At the DFT-HSE06 level, LaTh₂NbO₈ [I-42m, #121] shows a theoretical direct gap Eg^dir of 5.41 eV.
According to DFT-HSE06, Li₂NdCuOSeS [P4/nmm, #129] (remark: 4f levels left out) has a theoretical direct gap Eg^dir of 2.70 eV.
According to r²SCAN+rVV10, ordered Ba₀.₈Ca₀.₂O [R-3m, #166] has a theoretical E_gap of 2.96 eV.
At the r²SCAN with spin-orbit coupling level, PoO(TeO3) [Pca21] shows a r2SCAN+SOC band gap of 1.78 eV.
According to the study of a defect (r²SCAN, against HSE06's band edges), interstitial Cu in stishovite (SiO2) [P42/mnm] has a defect formation energy at mid-gap under the most favorable growth conditions of 8.19 eV and a mid-gap formation enthalpy ΔHf of the Cu interstitial (Δμ_Cu = 0 relative to the element) of 8.19 eV.
At the r²SCAN+rVV10 level, KSrCa₃Co₈GaGe₇ [I4mm, #107] shows a G-modulus of 28 GPa and a Young's modulus E of 67 GPa.
In the lab, Cu2ZnSiS4 (α, orthorhombic) shows a band gap of 3.04 eV. At the DFT-HSE06 level, Cu₂ZnSiS₄ [P2₁/c, #14] (no spin) shows a theoretical E_gap of 3.00 eV.
At the DFT-PBEsol level, YPtSn [F-43m, #216] shows a magnetization M of 0.00 Bohr magnetons per atom.
At the DFT-r2SCAN level, the (0001) face of CoPt [P6₃/mmc, #194] shows a surface energy of 1.21 J m⁻².
At the DFT-r2SCAN level, CoPd₄B [I4/m, #87] shows a calculated density of 10.26 g/cm³, an energy relative to competing phases of 118 meV atom⁻¹, a cohesive energy Ec of 4.64 eV atom⁻¹ and an electronic DOS g(EF) of 0.39 per eV per atom.
At the DD-RSH-CAM with spin-orbit coupling level, HgGeSiO₅ [C2/c, #15] shows a theoretical E_gap of 4.75 eV.
According to DFT-r2SCAN, the (0001) face of NaPa₃P₄ [R-3m, #166] (another cut) has a surface energy of 0.74 J m⁻².